Calculated properties

δ-tungsten mononitride, biaxially strained by -1.2% in the (0001) plane by PET-MAD-S 1.6 (machine-learned potential) => strain energy per atom 5.506 meV atom⁻¹, mean in-plane stress σ_∥ (positive = tensile) -7.564 GPa
I2 Mn1 O7 (space group Cmcm) by DFT-r2SCAN => calculated band gap on the k-point mesh, which may exceed the true gap (0 if below 0.1 eV) 0.48 eV
YNi2B2Ge (space group I4/mmm) by DFT-PBEsol => crystal density 6.451 g cm⁻³, mean distance to the closest neighbouring atom 2.151 angstrom, lattice parameter a 3.938 angstrom, c 9.979 angstrom, ⟨d_NN⟩ (Ge site, 2-fold coordination) 2.047 angstrom
C1 Mo2 P3 Ru2 (space group P3m1), biaxially strained by +2.25% in the (0001) plane by DFT-PBE => DOS near E_F (about ±0.2 eV) 0.629 states/eV per atom, strain energy per atom 13.49 meV atom⁻¹, mean in-plane stress σ_∥ (positive = tensile) 7.162 GPa